DFT results

At the LAK on r2SCAN geometries level, an O atom (neighbours Ga at 1.87 Å (which has 3 O), In at 2.10 Å (5 O), Zn at 2.10 Å (5 O), Ga at 2.11 Å (5 O); 3.08 Å from the defect) at an O vacancy (charge +1; the missing O was bonded to 2 Ga and 1 Zn; nearest metals Ga at 1.7 Å, Zn at 1.9 Å, In at 2.8 Å, Ga at 2.8 Å and In at 3.4 Å) in amorphous InGaZnO4 (remark: not checked against measurements; a learned potential made the glass; this form is never the stable one in HSE06) shows an isotropic ¹⁷O hyperfine coupling of -39.1 MHz, a principal ¹⁷O hyperfine value (smallest in size) of -27.8 MHz, a principal ¹⁷O hyperfine value (middle in size) of -28.0 MHz and a principal ¹⁷O hyperfine value (largest in size) of -61.4 MHz.